YSc<sub>2</sub>Hf<sub>3</sub>N<sub>6</sub> (C2/m) by DFT-PBEsol -> calculated E<sub>g</sub> 0.0 eV
silver antimony sulfide (AgSbS<sub>2</sub>) (Pnma), (100) surface, 12.3 Å thick film by HSEsol+SOC -> calculated E<sub>g</sub> 1.3 eV; vs expt.: bulk AgSbS2 (phase not stated): band gap = 1.73 eV
ZrSnGeSiO<sub>8</sub> (Pm) by QSGW -> calculated E<sub>g</sub> 4.7 eV
TaGeSb, (100)-oriented slab, thickness: approx. 7 Å, indexing: ordered cell, substitution: Nb for outermost Ta by DFT-HSE06 -> calculated E<sub>g</sub> 0.0 eV
Nb<sub>3</sub>Cu (Pm-3n) by DFT-HSE06 -> calculated E<sub>g</sub> 0.0 eV
TaIr<sub>2</sub>Cu (I4/mmm), (100) surface, 7.9 Å thick film by DFT-HSE06 -> calculated E<sub>g</sub> 0.0 eV
KAs (P212121) by HISS -> calculated E<sub>g</sub> 1.5 eV
CoTi2Ge2 (P4/mbm), (100) surface, 6.1 Å film by DFT-PBEsol -> calculated E<sub>g</sub> 0.0 eV